Computed values

amorphous gallium-zinc oxide (2:1 Ga:Zn), Ga atom (with a share of the trapped electrons; neighbours O at 1.90, 1.90, 2.23 and 2.30 Å; nearest metal Ga at 2.62 Å; 1.48 Å from the defect) at an O vacancy (charge 0; the missing O was bonded to 2 Ga and 1 Zn; nearest metals Ga at 1.5 Å, Ga at 1.5 Å, Zn at 2.3 Å, Ga at 2.9 Å and Ga at 3.3 Å) / r²SCAN (remark: not checked against measurements; a learned potential made the glass; with the core hole its sign may differ) / Ga 1s XPS binding energy shift (initial-state approximation) referenced to the mean of all Ga sites in the defect-free film 0.56 eV / initial-state contribution to the Ga 1s binding energy shift, referenced to the same atom with no defect present 0.52 eV
amorphous In-Ga oxide (In:Ga = 1:5), Ga atom (neighbours O at 1.78, 1.85, 1.91 and 1.96 Å; nearest metal In at 3.10 Å; 1.64 Å from the defect) at an O vacancy (charge +2; the missing O was bonded to 3 Ga; nearest metals Ga at 1.6 Å, Ga at 2.4 Å, Ga at 3.1 Å, In at 3.3 Å and Ga at 3.6 Å) / r²SCAN (remark: not checked against measurements; a learned potential made the glass; includes a lasting rearrangement of the glass; without the cell's charged background, about 0.2 eV higher per unit of positive charge; with the core hole its sign may differ) / Ga 1s XPS binding energy shift (initial-state approximation) referenced to the mean of all Ga sites in the defect-free film 0.15 eV / initial-state contribution to the Ga 1s binding energy shift, referenced to the same atom with no defect present 0.39 eV
amorphous oxide with a metal composition of In:Ga:Zn = 1:4:1, Ga atom (with a share of the trapped electrons; neighbours O at 1.93, 1.93 and 1.94 Å; nearest metal Zn at 2.47 Å; 1.46 Å from the defect) at an O vacancy (charge 0; the missing O was bonded to 2 Ga and 1 Zn; nearest metals Zn at 1.3 Å, Ga at 1.5 Å, Ga at 2.9 Å, Ga at 3.2 Å and Ga at 3.3 Å) / r²SCAN (remark: not checked against measurements; a learned potential made the glass; with the core hole its sign may differ) / Ga 1s XPS binding energy shift (initial-state approximation) referenced to the mean of all Ga sites in the defect-free film 0.23 eV / initial-state contribution to the Ga 1s binding energy shift, referenced to the same atom with no defect present -0.18 eV
amorphous gallium-zinc oxide (5:1 Ga:Zn), Ga atom (bonded to 4 O; 3.82 Å from the defect) at an O vacancy holding two H (charge 0; as two H on metals; the missing O was bonded to 2 Ga and 1 Zn; nearest metals Ga at 1.7 Å, Ga at 1.9 Å, Zn at 2.0 Å, Ga at 3.0 Å and Ga at 3.2 Å) / r²SCAN (remark: not checked against measurements; a learned potential made the glass; with the core hole its sign may differ) / Ga 1s XPS binding energy shift (initial-state approximation) referenced to the mean of all Ga sites in the defect-free film -0.34 eV / initial-state contribution to the Ga 1s binding energy shift, referenced to the same atom with no defect present -0.07 eV
amorphous In-Ga oxide (In:Ga = 1:2), Ga atom (bonded to 5 O; 3.68 Å from the defect) at interstitial H (charge -1; as a hydroxyl; nearest metals Ga at 2.4 Å, Ga at 2.5 Å, Ga at 2.5 Å, In at 2.9 Å and Ga at 3.2 Å) / r²SCAN (remark: not checked against measurements; a learned potential made the glass; metals trap two of the electrons, and in HSE06 such forms are almost never as stable as charge +1; without the cell's charged background, about 0.2 eV higher per unit of positive charge; with the core hole its sign may differ) / Ga 1s XPS binding energy shift (initial-state approximation) referenced to the mean of all Ga sites in the defect-free film 0.06 eV / initial-state contribution to the Ga 1s binding energy shift, referenced to the same atom with no defect present 0.00 eV
amorphous indium-gallium oxide (2:1 In:Ga), Ga atom (bonded to 4 O; 3.55 Å from the defect) at an O vacancy holding one H (charge -1; as H on metal; the missing O was bonded to 2 In and 1 Ga; nearest metals Ga at 1.5 Å, In at 2.0 Å, In at 2.6 Å, In at 3.2 Å and Ga at 3.2 Å) / r²SCAN (remark: not checked against measurements; a learned potential made the glass; it may ionize in a larger cell; metals trap two of the electrons, and in HSE06 such forms are almost never as stable as charge +1; without the cell's charged background, about 0.2 eV higher per unit of positive charge; with the core hole its sign may differ) / Ga 1s XPS binding energy shift (initial-state approximation) referenced to the mean of all Ga sites in the defect-free film 0.39 eV / initial-state contribution to the Ga 1s binding energy shift, referenced to the same atom with no defect present 0.07 eV
amorphous In-Ga-Zn oxide (In:Ga:Zn = 1:3:6), Ga atom (bonded to 4 O; 3.67 Å from the defect) at an O vacancy (charge 0; the missing O was bonded to 1 Ga and 3 Zn; nearest metals Ga at 1.6 Å, Zn at 1.7 Å, Zn at 1.8 Å, Zn at 2.7 Å and Zn at 3.0 Å) / r²SCAN (remark: not checked against measurements; a learned potential made the glass; with the core hole its sign may differ) / Ga 1s XPS binding energy shift (initial-state approximation) referenced to the mean of all Ga sites in the defect-free film 0.07 eV / initial-state contribution to the Ga 1s binding energy shift, referenced to the same atom with no defect present -0.12 eV
amorphous In-Ga-Zn oxide (In:Ga:Zn = 4:1:1), Ga atom (bonded to 4 O; 3.98 Å from the defect) at an O vacancy (charge 0; the missing O was bonded to 2 In, 1 Ga and 1 Zn; nearest metals Zn at 1.7 Å, Ga at 1.7 Å, In at 2.4 Å, In at 2.4 Å and Ga at 3.3 Å) / r²SCAN (remark: not checked against measurements; a learned potential made the glass; with the core hole its sign may differ) / Ga 1s XPS binding energy shift (initial-state approximation) referenced to the mean of all Ga sites in the defect-free film -0.04 eV / initial-state contribution to the Ga 1s binding energy shift, referenced to the same atom with no defect present 0.10 eV
non-crystalline Ga2O3, Ga atom (bonded to 5 O; 3.77 Å from the defect) at an O vacancy (charge 0; the missing O was bonded to 3 Ga; nearest metals Ga at 1.6 Å, Ga at 1.6 Å, Ga at 2.7 Å, Ga at 3.1 Å and Ga at 3.6 Å) / r²SCAN (remark: not checked against measurements; a learned potential made the glass; with the core hole its sign may differ) / Ga 1s XPS binding energy shift (initial-state approximation) referenced to the mean of all Ga sites in the defect-free film -0.14 eV / initial-state contribution to the Ga 1s binding energy shift, referenced to the same atom with no defect present 0.05 eV
amorphous gallium-zinc oxide (1:2 Ga:Zn), Ga atom (bonded to 4 O; 2.30 Å from the defect) at interstitial H (charge -1; as a hydroxyl; nearest metals Ga at 2.3 Å, Zn at 2.4 Å, Ga at 2.6 Å, Ga at 2.7 Å and Zn at 2.8 Å) / r²SCAN (remark: not checked against measurements; a learned potential made the glass; it may ionize in a larger cell; metals trap two of the electrons, and in HSE06 such forms are almost never as stable as charge +1; without the cell's charged background, about 0.2 eV higher per unit of positive charge; with the core hole its sign may differ) / Ga 1s XPS binding energy shift (initial-state approximation) referenced to the mean of all Ga sites in the defect-free film 0.36 eV / initial-state contribution to the Ga 1s binding energy shift, referenced to the same atom with no defect present -0.15 eV
amorphous oxide with a metal composition of In:Ga:Zn = 2:3:1, Ga atom (bonded to 5 O; 4.00 Å from the defect) at an O vacancy (charge 0; the missing O was bonded to 1 In, 1 Ga and 1 Zn; nearest metals In at 1.8 Å, Ga at 2.0 Å, Zn at 2.2 Å, In at 3.3 Å and In at 3.5 Å) / r²SCAN (remark: not checked against measurements; a learned potential made the glass; includes a lasting rearrangement of the glass; with the core hole its sign may differ) / Ga 1s XPS binding energy shift (initial-state approximation) referenced to the mean of all Ga sites in the defect-free film 0.17 eV / initial-state contribution to the Ga 1s binding energy shift, referenced to the same atom with no defect present -0.11 eV
amorphous indium-gallium oxide (3:1 In:Ga), Ga atom (bonded to 5 O; to 6 O without the defect; 2.21 Å from the defect) at an O vacancy holding two H (charge +2; as one H on metal and a hydroxyl; the missing O was bonded to 3 In and 1 Ga; nearest metals In at 2.1 Å, Ga at 2.2 Å, In at 2.2 Å, In at 2.5 Å and In at 3.4 Å) / r²SCAN (remark: not checked against measurements; a learned potential made the glass; without the cell's charged background, about 0.2 eV higher per unit of positive charge; with the core hole its sign may differ) / Ga 1s XPS binding energy shift (initial-state approximation) referenced to the mean of all Ga sites in the defect-free film 0.02 eV / initial-state contribution to the Ga 1s binding energy shift, referenced to the same atom with no defect present 0.54 eV
amorphous oxide with a metal composition of In:Ga:Zn = 3:2:1, Ga atom (bonded to 4 O; 3.65 Å from the defect) at interstitial H (charge -1; as a hydroxyl; nearest metals Ga at 2.5 Å, In at 2.7 Å, In at 2.9 Å, In at 2.9 Å and In at 3.0 Å) / r²SCAN (remark: not checked against measurements; a learned potential made the glass; it may ionize in a larger cell; metals trap two of the electrons, and in HSE06 such forms are almost never as stable as charge +1; includes a lasting rearrangement of the glass; without the cell's charged background, about 0.2 eV higher per unit of positive charge; with the core hole its sign may differ) / Ga 1s XPS binding energy shift (initial-state approximation) referenced to the mean of all Ga sites in the defect-free film -0.19 eV / initial-state contribution to the Ga 1s binding energy shift, referenced to the same atom with no defect present -0.07 eV
amorphous oxide with a metal composition of In:Ga:Zn = 1:2:1, Ga atom (with a share of the trapped electrons; neighbours O at 1.85, 1.90 and 1.93 Å; nearest metal Ga at 2.48 Å; 1.8 Å from the defect) at an O vacancy (charge 0; the missing O was bonded to 1 In and 2 Ga; nearest metals Ga at 1.5 Å, Ga at 1.8 Å, In at 2.9 Å, In at 2.9 Å and Zn at 3.2 Å) / r²SCAN (remark: not checked against measurements; a learned potential made the glass; with the core hole its sign may differ) / Ga 1s XPS binding energy shift (initial-state approximation) referenced to the mean of all Ga sites in the defect-free film 0.02 eV / initial-state contribution to the Ga 1s binding energy shift, referenced to the same atom with no defect present 0.10 eV
amorphous oxide with a metal composition of In:Ga:Zn = 1:1:2, Ga atom (neighbours O at 1.83, 1.84 and 1.85 Å; H at 1.63 Å; nearest metal Ga at 3.07 Å; 1.63 Å from the defect) at an O vacancy holding one H (charge +1; as H on metal; the missing O was bonded to 1 In, 1 Ga and 2 Zn; nearest metals Ga at 1.8 Å, Zn at 2.2 Å, In at 2.5 Å, Zn at 2.9 Å and Ga at 3.2 Å) / r²SCAN (remark: not checked against measurements; a learned potential made the glass; without the cell's charged background, about 0.2 eV higher per unit of positive charge; with the core hole its sign may differ) / Ga 1s XPS binding energy shift (initial-state approximation) referenced to the mean of all Ga sites in the defect-free film 0.38 eV / initial-state contribution to the Ga 1s binding energy shift, referenced to the same atom with no defect present 0.37 eV
amorphous In-Ga-Zn oxide (In:Ga:Zn = 10:1:1), Ga atom (neighbours O at 1.80, 1.83 and 1.86 Å; H at 1.59 Å; nearest metal Ga at 3.03 Å; 1.59 Å from the defect) at an O vacancy holding two H (charge 0; as two H on metals; the missing O was bonded to 2 Ga and 1 Zn; nearest metals Ga at 1.6 Å, Ga at 2.1 Å, Zn at 2.1 Å, Ga at 3.2 Å and In at 3.5 Å) / r²SCAN (remark: not checked against measurements; a learned potential made the glass; includes a lasting rearrangement of the glass; with the core hole its sign may differ) / Ga 1s XPS binding energy shift (initial-state approximation) referenced to the mean of all Ga sites in the defect-free film -0.04 eV / initial-state contribution to the Ga 1s binding energy shift, referenced to the same atom with no defect present 0.04 eV
amorphous gallium-zinc oxide (1:1 Ga:Zn), Ga atom (bonded to 4 O; 3.51 Å from the defect) at an O vacancy holding two H (charge +2; as one H on metal and a hydroxyl; the missing O was bonded to 2 Ga and 1 Zn; nearest metals Ga at 1.9 Å, Ga at 1.9 Å, Ga at 3.5 Å, Zn at 3.8 Å and Ga at 3.8 Å) / r²SCAN (remark: not checked against measurements; a learned potential made the glass; includes a lasting rearrangement of the glass; without the cell's charged background, about 0.2 eV higher per unit of positive charge; with the core hole its sign may differ) / Ga 1s XPS binding energy shift (initial-state approximation) referenced to the mean of all Ga sites in the defect-free film 0.31 eV / initial-state contribution to the Ga 1s binding energy shift, referenced to the same atom with no defect present -0.12 eV